r2SCAN gives Ag1 Al3 Cu3 in I4mm a density of states within about 0.2 eV of the Fermi level of 0.191 states/eV per atom.
HSE06 gives In2 Pd1 Rh1 in P4/mmm (ordered P4/mmm structure with 67% unlike-atom pairs) (remark: doubtful: it includes the strain energy of another functional's geometry) a formation energy of -0.66 eV per atom.
HSE06 predicts that Al1 As1 Ga1 P1 in Pmm2 has a lattice constant a of 3.940 Å, a lattice constant b of 3.940 Å, a lattice constant c of 5.569 Å, a density of 3.891 g/cm³ and a mean distance to the nearest neighbour of 2.398 Å.
vdW-DF-C09 gives S1 Se1 Si2 Y4 in R3m a density of states within about 0.4 eV of the Fermi level of 0.442 states/eV per atom.
PBEsol predicts that Ga1 Mg3 Rh4 in P4/mmm has a formation energy of -0.52 eV per atom.
r2SCAN gives Li1 Na1 Te2 Zn1 in P3m1 (under biaxial strain of +3% in the (0001) plane, other dimensions fixed) a hole mass (harmonic mean over directions) of 0.450 m_e, an energy relative to the unstrained cell of 10.63 meV/atom and a mean in-plane stress, positive in tension of 2.099 GPa.
rev-vdW-DF2 predicts that Re1 S1 Se1 in P3m1 (remark: without LO-TO splitting) has a highest zone-center phonon frequency of 362 cm⁻¹.
r²SCAN+SOC gives Sc4PbTe3 in Pm-3m a computed band gap of 0.00 eV.
HSE06 gives Nb2 Pb1 S6 in P-31m (at the lattice parameters of PbRu2S6) a computed band gap of 0.00 eV.
HSE06 predicts that C2 Mg1 in P4_2/mnm (+0.8% isotropic strain within the (001) plane) has a computed smallest direct gap of 4.046 eV, a median energy of the optical transitions of 8.329 eV, an energy relative to the unstrained cell of 1.091 meV/atom and a mean in-plane stress, positive in tension of 1.762 GPa.
r2SCAN predicts that Ag1 Al5 Ir1 Y1 in C2/m (uniaxial [010] strain of +2%) has a density of states within about 0.4 eV of the Fermi level of 0.311 states/eV per atom, an energy relative to the unstrained cell of 2.605 meV/atom and a uniaxial stress, positive in tension of 2.236 GPa.
PBEsol gives Cl1 Ga1 H4 Na2 O4 in P4/nmm a density of 2.516 g/cm³, a mean distance to the nearest neighbour of 1.394 Å, a lattice constant a of 7.621 Å, a lattice constant c of 4.981 Å and a mean distance from the Ga site to its 4 nearest neighbours of 1.852 Å.
PBEsol predicts that Nb1 Ni2 Si10 Ta1 Ti2 in I4/mmm has an elastic constant C33 of 254.1 GPa, an elastic constant C44 of 63.18 GPa, a Poisson's ratio (Hill average) of 0.362, a longitudinal speed of sound in a polycrystal of 5.903 km/s, a transverse speed of sound in a polycrystal of 2.745 km/s and an elastic Debye temperature of 384.0 K.
SCAN gives LaYO3 in R-3 a volume of 15.9 Å³ per atom.
PBEsol gives Al1 H1 S1 in P-6m2 a bulk modulus of 108 GPa.
LDA gives KOsF6 in R-3 (remark: doubtful) a hole mass (harmonic mean over directions) of 6.294 m_e.
r²SCAN+D3(BJ) gives Bi2 Cu2 O4 Te2 Y1 in I4/mmm a volume of 18.0 Å³ per atom.
SevenNet-0 (machine-learned potential) gives Mn6 S1 Te5 in R32 (remark: not the ground state) a volume of 22.0 Å³ per atom.
HSE06 gives As6 Ga2 In1 Sb3 in P3m1 a computed band gap of 0.00 eV.
PET-OMat-S (machine-learned potential) predicts that Co1 Fe1 Ni5 Pt1 in Pmm2 has a bulk modulus of 192 GPa.
SevenNet-0 (machine-learned potential) predicts that H1 In1 O1 Se1 in P2_1/m has a bulk modulus of 36 GPa.
r2SCAN gives In1 N1 Ti2 in P6_3/mmc (+0.8% isotropic strain within the (10-10) plane) a strain normal to the (10-10) plane of -0.496 %.
SevenNet-l3i5 (machine-learned potential) gives Ni1 W4 in I4/m a shear modulus (Hill average) of 70.65 GPa, a Young's modulus (Hill average) of 194.3 GPa, an elastic constant C11 of 361.4 GPa, an elastic constant C12 of 176.2 GPa, an elastic constant C13 of 232.9 GPa and an elastic constant C33 of 333.6 GPa.
HSE06+D3(BJ) gives C4 Se6 in P2_1/c a computed smallest direct gap of 1.790 eV and a hole mass (harmonic mean over directions) of 1.212 m_e.